Calculated properties

Task: estimate the r²SCAN molecular dynamics result for the recoil ejection of HfCl from the surface of amorphous HfO2 with 6.7 OH per 100 Å², then with 1.7 OH per 100 Å² replaced by Cl (E_kick = 13.71 eV away from the surface along its normal, on HfCl as a whole incl. bridging ligands, single run, 6 Hf-O and 1 Cl-Hf anchoring bonds, Hf 3.57 Å below the topmost atom, 1.19 nm² cell, 0 K, fragment tracked as kicked atoms with attached ligands, dissociated ones removed) (remark: may be off, as the trajectory didn't conserve energy well; a learned potential made the glass).
Answer: out-of-plane kinetic energy of the departing fragment at 14.8 fs 11.41 eV, out-of-plane kinetic energy of the departing fragment at 32.8 fs 7.50 eV, out-of-plane kinetic energy of the departing fragment at 53.8 fs 4.71 eV, out-of-plane kinetic energy of the departing fragment at 80.8 fs 3.26 eV, out-of-plane kinetic energy of the departing fragment at 112.3 fs 2.53 eV and out-of-plane kinetic energy of the departing fragment at 148.3 fs 1.66 eV